According to PBEsol, Zr4TiN5 (zirconium titanium nitride) in I4/m, tetragonal has an average DOS within approximately ±0.4 eV of the Fermi level of 0.373 states/eV per atom.
According to AM05, the point defect Mg_V in karelianite (vanadium sesquioxide) (6.25% Mg) has an average DOS within approximately ±0.4 eV of the Fermi level of 0.789 states/eV per atom, a DOS spin polarization near EF of 47.07 %, a net magnetic moment of the simulation cell (spin only) of 20.75 Bohr magnetons and a largest atomic spin magnetic moment of 1.481 Bohr magnetons.
At the PBEsol level, intermetallic CuAl6 in R-3, rhombohedral shows an average DOS within approximately ±0.4 eV of the Fermi level of 0.401 states/eV per atom.
At the HSE06 level, TaSn3S6Se2 in Pm, monoclinic shows an average DOS within approximately ±0.4 eV of the Fermi level of 0.129 states/eV per atom.
According to AM05, the point defect B_i^0 in intermetallic TiMo2Al2 in P4/mbm, tetragonal (30-atom cell) has an average DOS within approximately ±0.4 eV of the Fermi level of 0.532 states/eV per atom.
At the optPBE-vdW level, Mn3Fe8Si5 in Pm-3m shows an average DOS within approximately ±0.4 eV of the Fermi level of 0.667 states/eV per atom, a DOS spin polarization near EF of 79.82 % and a largest atomic spin magnetic moment of 2.518 Bohr magnetons.
At the r2SCAN level, Pd4CuSn in C2/m shows an average DOS within approximately ±0.4 eV of the Fermi level of 0.415 states/eV per atom.
According to HISS, the point defect v_Al^0 in intermetallic Y3Cu2Al in P4/mmm, tetragonal (24-atom cell) has an average DOS within approximately ±0.4 eV of the Fermi level of 0.548 states/eV per atom.
According to HSE06, the point defect In_Y^0 in intermetallic Y2Cu3InGa4 in P-4m2, tetragonal (30-atom cell) has an average DOS within approximately ±0.4 eV of the Fermi level of 0.296 states/eV per atom.
According to HSE06, the point defect Ge_Si in Hf6NiSi2 (hafnium nickel silicide) in P-62m, hexagonal (1 in 6) has an average DOS within approximately ±0.4 eV of the Fermi level of 0.592 states/eV per atom.
At the PBEsol level, intermetallic Ba3SrPd2Au in R3m, rhombohedral shows an average DOS within approximately ±0.4 eV of the Fermi level of 0.590 states/eV per atom and a formation energy referenced to the R-3m phases of Sr4Pd2Au and Ba4Pd2Au of 13.69 meV/atom.
At the HSE06 level, SrCu2O3 (strontium copper oxide) in Cmmm, orthorhombic shows an average DOS within approximately ±0.4 eV of the Fermi level of 0.230 states/eV per atom.
At the HSE06 level, the point defect v_Ge^0 (site 2 of 2) in La8Ge5As in I-4, tetragonal (28-atom cell) shows an average DOS within approximately ±0.4 eV of the Fermi level of 0.686 states/eV per atom.
At the r2SCAN+SOC level, the point defect Cu_Ag in intermetallic LaRhAgGa2 in Cmme, orthorhombic (1 in 6) shows an average DOS within approximately ±0.4 eV of the Fermi level of 0.493 states/eV per atom.
According to HSE06, Heusler TiPd2Al has an average DOS within approximately ±0.4 eV of the Fermi level of 0.569 states/eV per atom.
At the r2SCAN-L level, the point defect Ca_Y in intermetallic MgYScAl in F-43m, cubic (1 in 8) shows an average DOS within approximately ±0.4 eV of the Fermi level of 0.649 states/eV per atom.
At the rSCAN level, the point defect Ti_W (14-fold site) in A15 tungsten (12.5% Ti) shows an average DOS within approximately ±0.4 eV of the Fermi level of 0.634 states/eV per atom.
At the rVV10 level, Sc2Ni4GaGe3 (scandium nickel gallium germanide) in P-4m2, tetragonal shows an average DOS within approximately ±0.4 eV of the Fermi level of 0.621 states/eV per atom.
According to vdW-DF2, the point defect v_Ni^0 (next to 2 Fe, 6 Ni and 4 Pt) in intermetallic FePt4Ni3 in P4mm, tetragonal (32-atom cell) has an average DOS within approximately ±0.4 eV of the Fermi level of 1.195 states/eV per atom, a DOS spin polarization near EF of -37.05 %, a net magnetic moment of the simulation cell (spin only) of 24.28 Bohr magnetons and a largest atomic spin magnetic moment of 3.091 Bohr magnetons.
According to N12, intermetallic MgWRh2 in P4/mmm, tetragonal has an average DOS within approximately ±0.4 eV of the Fermi level of 0.625 states/eV per atom.
At the rev-vdW-DF2 level, the point defect v_Nb^0 in intermetallic Nb2WMo in P4/mmm, tetragonal (32-atom cell) shows an average DOS within approximately ±0.4 eV of the Fermi level of 0.755 states/eV per atom.
At the HSE06 level, intermetallic HfRh6Al5 in C2/m, monoclinic shows an average DOS within approximately ±0.4 eV of the Fermi level of 0.282 states/eV per atom.
At the r2SCAN level, the point defect Ag_Au in intermetallic CaAu2Zn2Ga2 in R-3m, rhombohedral (12.5% Ag) shows an average DOS within approximately ±0.4 eV of the Fermi level of 0.351 states/eV per atom.
At the r2SCAN level, the point defect Ge_As (site 2 of 3) in Sr2MgCu3As4 (strontium magnesium copper arsenide) in P-4m2, tetragonal (1 in 16) shows an average DOS within approximately ±0.4 eV of the Fermi level of 0.172 states/eV per atom.
According to HSE06, the point defect Si_C in Sr2IrAuC (strontium iridium gold carbide) in P4/mmm, tetragonal (1 in 6) has an average DOS within approximately ±0.4 eV of the Fermi level of 0.288 states/eV per atom.
At the PBEsol level, NbSnS3Se in Ima2, orthorhombic shows an average DOS within approximately ±0.4 eV of the Fermi level of 0.388 states/eV per atom.
According to vdW-DF2, a neutral Sc-on-Te antisite (site 2 of 2) in Sc6Te3SeS2 in C2/m (36-atom cell) has an average DOS within approximately ±0.4 eV of the Fermi level of 0.668 states/eV per atom.
According to r2SCAN+SOC, the point defect Ga_Si in La2RhSi3 (lanthanum rhodium silicide) in P6/mmm, hexagonal (1 in 12) has an average DOS within approximately ±0.4 eV of the Fermi level of 0.462 states/eV per atom.
According to BLYP, Zr8NbMoGa6 in I-42m has an average DOS within approximately ±0.4 eV of the Fermi level of 0.972 states/eV per atom.
At the EV93 level, Nb3Co8Al in P3m1 shows an average DOS within approximately ±0.4 eV of the Fermi level of 1.292 states/eV per atom, a DOS spin polarization near EF of -14.49 % and a largest atomic spin magnetic moment of 0.984 Bohr magnetons.
According to optPBE-vdW, the point defect v_Pd^0 (next to 4 Hf and 8 Pd) in intermetallic HfPd5Cu2 in C2/m, monoclinic (32-atom cell) has an average DOS within approximately ±0.4 eV of the Fermi level of 0.305 states/eV per atom.
According to vdW-DF3-opt1, the point defect Sn_Si in NiSiP2 in P3m1, trigonal (25% Sn) has an average DOS within approximately ±0.4 eV of the Fermi level of 0.382 states/eV per atom.